Calculated properties

Within GGA-PBEsol, Pd4 supported on trimethylsilylated α-cristobalite SiO2(101) with OSiMe3 and OH surface densities of 2.4 and 2.4 nm⁻², respectively (lowest-energy structure found, unreacted with the surface) (remark: the same calculation in r2SCAN+rVV10 missed its lab check; may include a change of the surface itself; an atom lies within the surface) is found to have an energy per atom relative to the bulk metal of 2.03 eV and an Eb = (E_slab + n E_atom − E_cluster/slab)/n of 2.41 eV.
Within r2SCAN+rVV10, a cluster of 3 titanium atoms on the otherwise adsorbate-free (110) face of rutile TiO2 (lowest-energy structure found, unreacted with the surface) (remark: this method missed its lab check; rests on an intact structure that is metastable against reacting with the surface; the flat form may be barely stable, or a saddle; depends on the slab's thickness) is found to have an energy per atom relative to the bulk metal of 0.00 eV and an Eb = (E_slab + n E_atom − E_cluster/slab)/n of 4.88 eV.
Within RPBE, Ti(0001)-supported Pd6 cluster (lowest-energy structure found, unreacted with the surface) (remark: the same calculation in r2SCAN+rVV10 missed its lab check; the slab's magnetism may be an artefact; this method wrongly makes the bulk metal magnetic) is found to have an energy per atom relative to the bulk metal of -1.20 eV.
Within GGA-PBEsol, a 4-atom Al cluster on clean TiSi2(001) in the C54 structure (lowest-energy structure found, unreacted with the surface) (remark: the same calculation in r2SCAN+rVV10 missed its lab check; the thin slab distorts; the surface is metastable, as it has a lower form) is found to have an energy per atom relative to the bulk metal of -0.02 eV, an Eb = (E_slab + n E_atom − E_cluster/slab)/n of 3.83 eV and an energy cost of dividing into two surface-bound clusters with 2 and 2 atoms of 0.40 eV.
a cluster of 3 Pd atoms on the bare InP(110) surface (best structure found, including reacted configurations) was studied in rev-vdW-DF2 (remark: the same calculation in r2SCAN+rVV10 missed its lab check; it reacts with the surface, and a lower structure may well be missing), where its energy per atom relative to the bulk metal equals 0.09 eV and its Eb = (E_slab + n E_atom − E_cluster/slab)/n equals 3.94 eV.
Within r2SCAN+rVV10, Ni5 cluster adsorbed on monolayer MoTe2 (lowest-energy structure found, unreacted with the surface) (remark: this method missed its lab check; an atom lies within the surface; rests on an intact structure that is metastable against reacting with the surface) is found to have an energy per atom relative to the bulk metal of 1.66 eV, an Eb = (E_slab + n E_atom − E_cluster/slab)/n of 3.19 eV and an energy cost of dividing into two surface-bound clusters with 3 and 2 atoms of -2.41 eV.
a 5-atom Nb cluster adsorbed on Si(111) whose top Si atoms each carry one CH3 (lowest-energy structure found, unreacted with the surface) was studied in GGA-PBEsol (remark: the same calculation in r2SCAN+rVV10 missed its lab check; may include a change of the surface itself; rests on an intact structure that is metastable against reacting with the surface; a cluster changed between flat and heaped in this method; the flat form isn't level), where its energy per atom relative to the bulk metal equals 3.12 eV and its energy cost of dividing into two surface-bound clusters with 3 and 2 atoms equals 5.78 eV.